With r2SCAN, we obtain for B2 In3 Ti4 (Cmmm) a density of 6.57 g/cm³, an energy above competing phases of 76 meV/atom, a cohesive energy of 4.74 eV/atom and a states at Fermi level of 0.49 per eV per atom.
With r²SCAN+rVV10, we obtain for Ag1 In1 Te4 Zr1 (P1) a density of 5.79 g/cm³, an energy above competing phases of 51 meV/atom, a cohesive energy of 3.70 eV/atom and a states at Fermi level of 0.03 per eV per atom.
Calculations on Ta12CrAl5C6 (P-62m) with PBEsol yield a density of 11.97 g/cm³, an energy above competing phases of 59 meV/atom and a states at Fermi level of 0.38 per eV per atom.
With r²SCAN+rVV10, we obtain for Cs4 Cu1 Ga1 Te4 (P-1) a density of 4.56 g/cm³, an energy above competing phases of 55 meV/atom and a cohesive energy of 2.97 eV/atom.
Calculations on Au1 Hf1 O5 Ti1 (P2_1/c) with r²SCAN+U yield a density of 8.15 g/cm³ and an energy above competing phases of 64 meV/atom.
With r2SCAN, we obtain for Ti4VMoC3N3 (R3m) a density of 5.98 g/cm³, an energy above competing phases of 20 meV/atom, a cohesive energy of 6.79 eV/atom and a states at Fermi level of 0.29 per eV per atom.
Calculations on Y3AcAu4Sn4 (P-43m) with r2SCAN yield a density of 9.17 g/cm³, an energy above competing phases of 50 meV/atom and a cohesive energy of 4.46 eV/atom.
Calculations on Ag1 Hf2 O7 V1 (P-3) (spin polarisation off) with r²SCAN+U yield a density of 6.71 g/cm³.
Calculations on ZrNiCu2 (Cmcm) with r2SCAN yield a density of 8.23 g/cm³, an energy above competing phases of 70 meV/atom, a cohesive energy of 4.74 eV/atom and a states at Fermi level of 0.58 per eV per atom.
With r²SCAN+rVV10, we obtain for Mo1 O5 Si1 (P2_1) a density of 3.54 g/cm³, an energy above competing phases of 50 meV/atom and a cohesive energy of 6.04 eV/atom.
With r2SCAN, we obtain for P1 Sr2 (I4/mmm) a density of 3.68 g/cm³, a cohesive energy of 3.28 eV/atom and a states at Fermi level of 0.252 per eV per atom.
Calculations on Sc3ZrN (P-3m1) with r2SCAN yield a density of 4.19 g/cm³, an energy above competing phases of 26 meV/atom, a cohesive energy of 5.37 eV/atom and a states at Fermi level of 0.55 per eV per atom.
With r2SCAN, we obtain for As3 Ca3 Zr4 (I4/mmm) a density of 5.13 g/cm³, an energy above competing phases of 223 meV/atom, a cohesive energy of 4.57 eV/atom and a states at Fermi level of 0.36 per eV per atom.
With r2SCAN, we obtain for Fe1 Nb2 (Imma) a density of 8.45 g/cm³, an energy above competing phases of 99 meV/atom, a cohesive energy of 5.76 eV/atom and a states at Fermi level of 0.75 per eV per atom.
With r²SCAN+rVV10, we obtain for pseudocubic Si3P4 (P-43m) a density of 2.66 g/cm³ and a cohesive energy of 4.24 eV/atom.
Calculations on Hf3 Mn1 Mo8 O32 (R-3m) with r²SCAN+U yield a density of 2.84 g/cm³ and an energy above competing phases of 66 meV/atom.
With r²SCAN+rVV10, we obtain for H6 Na4 Ru1 (R-3c) (spin polarisation off) a density of 2.53 g/cm³ and a cohesive energy of 2.64 eV/atom.
With r²SCAN+rVV10, we obtain for Al3 Se6 Y1 (P-31m) a density of 4.14 g/cm³, an energy above competing phases of 48 meV/atom and a cohesive energy of 4.43 eV/atom.
With r²SCAN+rVV10, we obtain for O3 Sn1 W1 (P1) a density of 7.93 g/cm³, an energy above competing phases of 47 meV/atom, a cohesive energy of 5.94 eV/atom and a states at Fermi level of 0.07 per eV per atom.
With r²SCAN+rVV10, we obtain for Re1 S1 Te1 (F-43m) a density of 8.97 g/cm³, an energy above competing phases of -26 meV/atom and a cohesive energy of 4.89 eV/atom.
With r²SCAN+rVV10, we obtain for SnGe2Sb (P21/m) a density of 5.73 g/cm³, an energy above competing phases of 41 meV/atom, a cohesive energy of 3.56 eV/atom and a states at Fermi level of 0.04 per eV per atom.
With r2SCAN, we obtain for Au2 O3 Zn2 (P2_1/c) a density of 10.16 g/cm³, an energy above competing phases of 46 meV/atom, a cohesive energy of 3.55 eV/atom and a states at Fermi level of 0.08 per eV per atom.
With r2SCAN, we obtain for R-Nb2O5 (C2/m) a density of 4.50 g/cm³ and a cohesive energy of 6.75 eV/atom. Experimentally, Nb2O5 (phase not stated) has a density of 4.47 g/cm³ (theoretical (fully dense)) and a cohesive energy of 6.79 eV per atom.
With r2SCAN, we obtain for Mo1 Nb1 Ti2 (Imm2) a density of 7.02 g/cm³, an energy above competing phases of 28 meV/atom, a cohesive energy of 5.40 eV/atom and a states at Fermi level of 1.45 per eV per atom.